Calculated properties

## Hf3Zr3MnInBi in P3, 2 + 2 superlattice
GGA-PBEsol results
density of states within about 0.4 eV of the Fermi level: 0.994 states/eV per atom

## Ag6Cu4ScZr in Pmm2, SL with (m, n) = (1, 1)
MS-PBEl results
density of states within about 0.4 eV of the Fermi level: 0.495 states/eV per atom

## TiHfZr2Si4 in Pm, SL with (m, n) = (1, 1)
r²SCAN results
density of states within about 0.4 eV of the Fermi level: 0.311 states/eV per atom

## Pt4PdV in C2/m
GGA-PBEsol results
density of states within about 0.4 eV of the Fermi level: 1.080 states/eV per atom